| crystal | case | method | separation between the hafnium atom and each of its 4 nearest nitrogen atoms [angstrom] | force constant k of the Hf–N stretch (4 nearest N atoms) [eV/Å²] |
|---|---|---|---|---|
| InN (indium nitride) | Hf_In, in the q = +1 charge state | HSE06 | 2.06 | 11.7 |